Calculated properties

Calculations on the monoclinic β polymorph of Ga2O3 (C2/m) with Ga-site Te doping (site fraction 4.17%, dopant density 1.6×10²¹/cm³) (periodic array of neutral dopants, site beside 6 O, at the undoped r2SCAN lattice, site symmetry m, no spin-orbit coupling) with LAK on r2SCAN geometries (remark: not checked against measurements; another form is close in energy, and other methods may prefer it) yield a mean energy of the second-lowest minority-spin Te p level in the conduction band (above the valence band edge) of 6.11 eV, a bottom of the second-lowest minority-spin Te p level in the conduction band (above the valence band edge) of 5.65 eV, a top of the second-lowest minority-spin Te p level in the conduction band (above the valence band edge) of 6.66 eV, a filling of the second-lowest minority-spin Te p level in the conduction band of 0.0 % and a share on Te of the second-lowest minority-spin Te p level in the conduction band of 33 %.